Crystal, Symmetry, Case, Theory, Remark, Specific surface energy [J/m^2]
(11-20) hexagonal LaPdSi surface, P63/mmc, 8.4 Å thick film, DFT (LDA), doubtful: it includes the strain energy of another functional's geometry, 1.51
(100) tetragonal SrCa2Ga2 surface, I4/mmm, 9.7 Å thick film, DFT-HSE06, doubtful: it includes the strain energy of another functional's geometry, 0.51
(010) monoclinic GaAl2AsSb2 surface, Cm, 6.4 Å thick film, rSCAN, doubtful: it includes the strain energy of another functional's geometry, 0.68
Ta4FeZn, P4/mcc, "(101) surface, 7.8 Å film", DFT-HSE06, doubtful: it includes the strain energy of another functional's geometry, 2.69